First-principles data

| Formula | Space group | System | Theory | Remark | Result |
|---|---|---|---|---|---|
| MoSi2 | I4/mmm | free-standing 0.77 nm diameter [001] nanowire, 27 atoms per repeat, as Mo9Si18 | r²SCAN | - | average bond length change upon relaxation from the ideal cut -1.7 %; maximum internuclear distance across the wire 6.2 Å |
| bond scission of adsorbed SiCl2(CH3)2 that gives SiCl(CH3)2* and Cl* on ruthenium (0001) | - | - | harmonic transition-state theory on RPBE//rev-vdW-DF2 | - | log10 of the reverse rate coefficient in s⁻¹ per surface site at 300 °C, for unit coverages of the reacting species -5.5; log10 of the reaction probability per incident gas molecule at 300 °C -14.7 |
| an O vacancy with added N near the interface of amorphous Al2O3 on amorphous InGa3Zn2O8 | - | 4.9 Å into the amorphous InGa3Zn2O8 from interface 1 | r²SCAN | one site in one model; the glass itself may hold the carrier; a lower electronic state wasn't relaxed; includes a wider rearrangement of the stack; the same calculation in HSE06 missed its lab check | +3/+2 CTL referenced to the VBM of amorphous InGa3Zn2O8 0.48 eV |
| Mo(110), with half a layer of O in threefold hollows (2×1), after adsorbing 7.2 F per nm² | - | 1.12 nm² cell | r²SCAN+rVV10 | a rebuilt layer, which a real surface needn't reach; from a provisional projection | arithmetic mean of the F-Mo ICOHP over added F atoms bonded to 3 Mo -1.95 eV; mean ICOBI per F–Mo bond, added F with 3 Mo neighbours 0.21 |